Computed values

MgO8Sn6Zn, two-dimensional (2D) nanosheet; DFT (LDA) (remark: doubtful); E_vac − E_CBM 2.8 eV
tetragonal Be4CdTe5 in #119, (100) slab, film thickness 6.1 Å; hybrid DFT (HSE06); E_vac − E_CBM 4.0 eV
ZnHfN2 in P3m1, (11-20) surface, 8.1 Å film; HSE12; E_vac − E_CBM 1.7 eV
monoclinic HfSe4Te in #12, two-dimensional (2D) nanosheet, thickness of 3 layers; r2SCAN+D3(BJ); E_vac − E_CBM 4.6 eV